DFT results

At the LAK on r²SCAN geometries level, a Zn atom (bonded to 4 O at 1.93 to 2.09 Å) in amorphous In-Ga-Zn oxide (In:Ga:Zn = 2:2:1) (defect-free, quenched sample 7) (remark: such values missed their lab check; a learned potential made the glass) shows a quadrupole coupling C_Q of ⁶⁷Zn of -19.0 MHz.

At the hybrid DFT (HSE06) level, a threefold-coordinated Ge atom with one dangling bond and three Ge neighbours, near the interface between GeO2 and Ge(001) (0.9 Å into the Ge from interface 1, total charge 0, reaction: Ge-H + H′2 → Ge-H′ + HH′) (remark: one path at one site in one model; not checked against measurements) shows an energy of the initial state relative to the neutral passivated site alone and H2 in the gas of 0.24 eV, an energy of the transition state relative to the neutral passivated site alone and H2 in the gas of 3.14 eV and an energy of the final state relative to the neutral passivated site alone and H2 in the gas of 0.18 eV.

According to r²SCAN ΔSCF, tin substituting for silicon complexed with hydrogen in an interstitial position (Sn_Si–H_i) in α-quartz SiO2 (charge -1, atom: O with 1 Si at 1.58 Å and 1 Sn at 2.08 Å, 1.7 Å from the defect) (remark: such values missed their lab check) has a core-level O 1s binding-energy shift (relative to the perfect crystal) of -3.13 eV, an initial-state part of the O 1s shift (relative to the perfect crystal) of -2.34 eV and a final-state (screening) part of the O 1s shift (relative to the perfect crystal) of -0.79 eV.

At the hybrid DFT (HSE06) level, Os on Zr's site in monoclinic ZrO2 (P21/c) (net spin 1 μB at charge +3 and 2 μB at charge +2) (remark: such values missed their lab check) shows a relaxation energy (charge +3, from the geometry of charge +2) of 0.83 eV, a Huang Rhys factor (charge +3, from the geometry of charge +2) of 18, an effective phonon energy (charge +3, along the +3/+2 configuration coordinate) of 37 meV, a relaxation energy (charge +2, from the geometry of charge +3) of 0.91 eV, a Huang Rhys factor (charge +2, from the geometry of charge +3) of 21 and an effective phonon energy (charge +2, along the +3/+2 configuration coordinate) of 37 meV.

According to RPBE on rescaled r²SCAN geometries, a neutral vacant zirconium site (Va_Zr) in cubic ZrC (No. 225) (reconstructed geometry with off-site host C, μ_Zr = μ(pure Zr)) (remark: not checked against measurements) has a formation energy of 7.05 eV.

According to r²SCAN+rVV10, iron substituting for indium (Fe_In) in zinc-blende InP (No. 216) has a distance from the Fe atom to its nearest neighbour, P (charge 0) of 2.34 Å, a displacement of the Fe atom from the lattice site (charge 0) of 0.04 Å, a distance from the Fe atom to its nearest neighbour, P (charge -1) of 2.38 Å and a displacement of the Fe atom from the lattice site (charge -1) of 0.05 Å.

In experiments on NbO (Pm-3m), the formation enthalpy is -406 kJ/mol (298 K). At the RPBE//rev-vdW-DF2 level, cubic NbO (No. 221) (remark: not checked against measurements; has imaginary modes) shows a formation energy of -1.85 eV per atom.

According to DFT (r2SCAN), an In atom (neighbours O at 2.05, 2.09, 2.10, 2.15 and 2.32 Å; nearest metal In at 3.20 Å; 4.94 Å from the defect) at an O vacancy (charge +1; the missing O was bonded to 2 Ga and 1 Zn; nearest metals Ga at 1.8 Å, Ga at 1.8 Å, Zn at 2.1 Å, Ga at 2.9 Å and Zn at 3.5 Å) in In-Ga-Zn oxide (amorphous, 1:3:2 metal atomic ratio) (remark: a learned potential made the glass; this form is never the stable one in HSE06) has a net s spin on the atom (in its PAW sphere) of 0.001 electrons, a net p spin on the atom (in its PAW sphere) of 0.001 electrons and a net d spin on the atom (in its PAW sphere) of 0.000 electrons.

At the scalar-relativistic ωB97M-V level, a pair of neutral B and Pt atoms in vacuum (lowest electronic state found, head-on collision, vs. center-of-mass energy) (remark: not checked against measurements; lacks spin-orbit coupling, which matters here) shows a distance of closest approach (at 1 eV) of 1.330 Å, a distance of closest approach (at 3 eV) of 1.287 Å, a distance of closest approach (at 10 eV) of 1.185 Å, a distance of closest approach (at 30 eV) of 1.033 Å and a distance of closest approach (at 100 eV) of 0.828 Å.

According to scalar-relativistic MP2, a pair of neutral Kr and Ru atoms in vacuum (lowest electronic state found, head-on collision, vs. center-of-mass energy) (remark: not checked against measurements) has a distance of closest approach (at 3000 eV) of 0.4636 Å.

According to DFT (PBEsol), a lone ruthenium adatom on a pseudomorphic Pt monolayer film on Ir(111) (remark: the same calculation in r2SCAN+rVV10 missed its lab check on metal adatoms; the added element's arrangement is assumed) has an adsorption energy from the free atom (negative if bound) of -4.576 eV.

According to HSE06 on r²SCAN+rVV10 geometries, layered hexagonal (held flat) AlN with In on 8.33% of the cation sites (clamped to the wurtzite phase's (0001) plane at 0% biaxial strain, one quasi-random Al44In4N48 cell) (remark: not checked against measurements) has a highest filled level relative to the wurtzite film's (aligned at the anions) of 1.27 eV and a lowest empty level relative to the wurtzite film's (aligned at the anions) of 0.72 eV.

At the r²SCAN on r²SCAN+rVV10 geometries level, a freestanding (100)-oriented monoclinic Hf0.5Zr0.5O2 (P21/c) thin film with a thickness of 6 cation layers (alternating Hf and Zr planes, -1.5% biaxial strain, clean surfaces) (remark: not checked against measurements) shows a surface energy (mean of both faces, relative to the equally strained crystal) of 1.89 J/m², an energy relative to the bulk monoclinic (P21/c) phase without strain of 548.2 meV per cation, an energy of the equally strained crystal that it was cut from relative to the bulk monoclinic (P21/c) phase without strain of 26.2 meV per cation and a magnitude of the difference between its faces' vacuum levels of 0.00 eV.

According to ωB97X-D3(BJ), gaseous Ni(PF3) (name: (trifluorophosphine)nickel) has a Ni-P distance of 1.955 Å.

At the HISS level, N on O's site in amorphous In-Ga-Zn oxide (In:Ga:Zn = 1:1:4) (at an O site originally bonded to Ga at 1.85 Å, Ga at 1.85 Å, Zn at 1.92 Å, Fermi level at the conduction band minimum, against ½N2 and ½O2) (remark: a learned potential made the glass; not checked against measurements, and a related check on crystals missed; a single hole may be bound too weakly; one site in one model) shows a formation energy (charge 0) of 4.56 eV.

According to optB88-vdW//r²SCAN+rVV10, the reaction O-H* + Mo(PhEt)2 → O-Mo(PhEt)(PhEt·H)* (Mo(PhEt)2 = bis(ethylbenzene)molybdenum) on amorphous Al2O3 with 7.2×10¹⁴ OH/cm² (2.22 nm² periodic slab model) (remark: not checked against measurements; one patch of a glass that a learned potential made; other bonds change too; the slab has a lower form) has a reaction energy (from the separated reactants to the adsorbed products, with the surface annealed) of -1.31 eV.